Formula; Symmetry; System; Functional; Result; expt.
β-Ti3Au; Pm-3n; (111) surface; r2SCAN+rVV10; electron work function 3.63 eV; -
Zr₃NiH; Cmcm, orthorhombic; -; r2SCAN, with independent particles; "193 nm k value of the film 1.80; refractive index n of the film at 193 nm 1.24"; -
trititanium aluminide; P6₃/mmc, hexagonal; -; DFT-PBEsol; "volumetric mass density 4.39 g cm⁻³; energy relative to competing phases -45 meV atom⁻¹; DOS(E_F) 0.58 per eV per atom"; density 4.2 g/cm³
Mg3WN4; Pmn21; -; DFT-r2SCAN; "inverse absorption coefficient α⁻¹ at 30.4 nm from time-dependent density functional theory 44.1 nm; inverse absorption coefficient α⁻¹ at 58.4 nm from time-dependent density functional theory 15.4 nm; TDDFT reflectance at 30.4 nm 0.20 %; TDDFT reflectance at 58.4 nm 5.65 %"; -
CsAsCl₄; P2₁, monoclinic; -; r2SCAN+rVV10; "volumetric mass density 3.07 g cm⁻³; energy relative to competing phases 58 meV atom⁻¹; crystal binding energy relative to isolated atoms 2.89 eV/atom"; -
Ca₃Pd₂; I4/mmm, tetragonal; -; r2SCAN+rVV10; theoretical bandgap 0.00 eV; -
chalcopyrite zinc tin arsenide; -; -; r2SCAN with spin-orbit coupling; E_inv (r2SCAN, negative for inverted bands) 0.30 eV; -
SmAuSb₂; P4/nmm, tetragonal; -; r2SCAN, with independent particles; "365 nm k value of the film 3.08; refractive index n of the film at 365 nm 2.24"; -
Ca₂In₂SeS₄; P3̄m1, trigonal; -; HSE06+D3; volume 24.7 Å3/atom; -
monoclinic lithium metavanadate; -; -; r2SCAN+U; magnetic moment per atom 0.00 μB per atom; -
BaCuCl₃; P2₁/c, monoclinic; -; r2SCAN+rVV10; bulk modulus B 31 GPa; -
Sc₅Rh₁₅B; P4/mmm, tetragonal; -; isotropic Eliashberg theory in r2SCAN; T_c from the isotropic Eliashberg equations using r2SCAN with any SOC correction applied 0.9 K; -